Formula, Symmetry, System, Functional, Remark, Result
CsNdHgSe3, Cmcm, "K substituting for Cs, 1 in 6", PBEsol, -, net spin moment of the cell 18 μB; largest spin moment on one atom 2.957 μB
K2AuBi, "Cmcm, orthorhombic", "substitutional Si impurity at the Bi site (Si_{Bi}), 1 out of 8", r2SCAN, -, calculated gap between filled and empty levels 0.404 eV
KIBr, "C2/m, monoclinic", -, r2SCAN, -, calculated band gap 2.4 eV
Pd2Ni, "C2/m, monoclinic", "(001) facet, 11.6 Å slab", HSE06, doubtful: it includes the strain energy of another functional's geometry, surface energy 1.0 J/m²
LaPtPdIn, "R3m, rhombohedral", "(11-20) facet, 6.9 Å slab", r²SCAN+SOC, -, work function 3.5 eV
Y3RhGa3Sn2, -, "thin film exposing the (10-10) face, ≈12-Å-thick layer with the outermost Sn substituted by Ge, indices in the ordered crystal's lattice basis", HSE12s, -, work function 3.2 eV
Sr5Ag2In, "Fmmm, orthorhombic", "neutral vacancy on the In sublattice (V_{In}), supercell size: 32 atoms", r2SCAN, -, density of states within about 0.4 eV of the Fermi level 0.751 states/eV per atom
Al2Si2S3O3, P1, -, HSE06, -, mean distance from S to its nearest neighbour 2.147 Å